Computed values

* monoclinic Al₂AsBi₃GaIn in Pm: r²SCAN distance from arsenic to the closest atom in its first coordination shell 2.528 Å, longest center-to-vertex distance in the As coordination polyhedron 2.682 Å
* monoclinic AlAs₄GaInV in Pm: r²SCAN distance from arsenic to the closest atom in its first coordination shell 2.447 Å, longest center-to-vertex distance in the As coordination polyhedron 2.626 Å
* monoclinic As₂Bi₆La₃Sb in C2/m: r²SCAN distance from arsenic to the closest atom in its first coordination shell 3.169 Å, longest center-to-vertex distance in the As coordination polyhedron 3.622 Å
* orthorhombic AsBi₂Mg₄O₁₂P in Amm2, under 3 GPa pressure: r²SCAN (remark: doubtful: two programs disagree under PBEsol) distance from arsenic to the closest atom in its first coordination shell 1.658 Å